As₂Se₃ in P2₁/c by HSE06+D3 => enthalpy of formation -0.12 eV per atom [lab value: formation enthalpy = -102.5 kJ/mol (monoclinic, 298.15 K)]
SbB₃S₆ in P1̄ by r2SCAN+rVV10 => enthalpy of formation -0.44 eV per atom